Computed values

According to r2SCAN, Sc$_{23}$MoSe$_{24}$S$_{24}$ (P1, No. 1) has a density of 4.08 g/cm³, an energy above competing phases of 91 meV/atom and a cohesive energy of 4.83 eV/atom. At the r2SCAN+U level, Rb$_{2}$WF$_{6}$ (I4/mmm, No. 139) (remark: the magnetic order is undecided) shows a magnetic moment of 0.22 μB per atom. According to derived from HSE06, and from the study of doping limits (r2SCAN, against HSE06's band edges), ordered Mg$_{0.25}$Cd$_{0.25}$Zn$_{0.5}$Te (I$\bar{4}$2m, No. 121) has a span between the two doping limits of 2.25 eV. According to r2SCAN+rVV10, the (112) surface of La3Ni4Al7 (C2/m) (no spin) has a surface energy of 1.31 J/m². At the HSE06 level, AgMg2AlSe4 (Pmn21) shows a volume of 25.7 Å³ per atom. At the the study of a defect (r2SCAN, against HSE06's band edges) level, Pd$_{V}$ in BaV$_{8}$O$_{21}$ (P$\bar{1}$, No. 2) shows a defect's formation energy in mid-gap, under the growth that favours it of 2.62 eV. At the r2SCAN level, Fe$_{4}$RhAl$_{2}$ (R$\bar{3}$m, No. 166) shows a magnetic moment of 0.00 μB per atom. According to r2SCAN, TcPt$_{8}$Ga$_{7}$Sn$_{8}$ (F$\bar{4}$3m, No. 216) (no spin) has a formation energy of -0.47 eV per atom.